formula & symmetry & method & result \\
\hline
Y$_{4}$AgAl$_{3}$ & P4/mmm & DFT-r2SCAN & mean Bader charge (Y) 1.41 e; mean Bader charge (Ag) -1.45 e; mean Bader charge (Al) -1.40 e \\
K2Mg2S3 & C2/c & r2SCAN+rVV10 & mean Bader charge (K) 0.80 e; mean Bader charge (Mg) 1.66 e; mean Bader charge (S) -1.65 e \\
KCuHg$_{2}$Br$_{6}$ & P1 & r2SCAN+rVV10 & mean Bader charge (K) 0.86 e; mean Bader charge (Cu) 0.56 e; mean Bader charge (Hg) 0.69 e; mean Bader charge (Br) -0.46 e \\
C$_{11}$H$_{11}$N$_{3}$O & P2$_{1}$ & r2SCAN+rVV10 & mean Bader charge (C) 0.20 e; mean Bader charge (H) 0.17 e; mean Bader charge (O) -1.27 e; mean Bader charge (N) -0.94 e \\
SrTiGeO$_{5}$ & C2/c & DFT-r2SCAN & mean Bader charge (Sr) 1.66 e; mean Bader charge (Ti) 2.39 e; mean Bader charge (Ge) 2.45 e; mean Bader charge (O) -1.30 e \\
CaY2F8 & Cm & DFT-r2SCAN & mean Bader charge (Ca) 1.73 e; mean Bader charge (Y) 2.41 e; mean Bader charge (F) -0.82 e \\
NaSmCl$_{4}$ & P$\bar{1}$ & r2SCAN+rVV10 & mean Bader charge (Na) 0.90 e; mean Bader charge (Sm) 2.14 e; mean Bader charge (Cl) -0.76 e \\
Y$_{3}$Cu$_{2}$Ga & P4/mmm & DFT-r2SCAN & mean Bader charge (Y) 1.51 e; mean Bader charge (Cu) -1.50 e; mean Bader charge (Ga) -1.52 e \\